Lu2Pb2O7 in Fd-3m, #227 was studied in HSE06 hybrid DFT, where its calculated E_g^dir equals 2.183 eV and its median energy of optical transitions equals 8.434 eV.
Within HSE06 hybrid DFT, RbK2Cu3P2 in R-3m, #166 is found to have a calculated E_g^dir of 2.072 eV, a G_H of 13.20 GPa, an E_VRH of 34.02 GPa, a C11 of 43.38 GPa, a C12 of 12.40 GPa and a C13 of 20.44 GPa.